PdIn₇V₇O₂₈(SO₄) [P1] | r2SCANh | total magnetic moment per atom: 0.00 μB/atom
CoPdPt₂(111) slab [P4/mmm] | RPBE (remark: on (111), nearest to Co) | activation barrier E_a for dissociating gaseous O₂ on the surface, calculated with the RPBE functional: 0.06 eV